Simulation summary

Sr2CuZn4Ga3 in P-4m2; r2SCAN; abs. cross section per particle volume (small sphere in water, 400–700 nm) 20 μm²/μm³; abs. cross section per particle volume (small sphere in water, 700–1350 nm) 5.2 μm²/μm³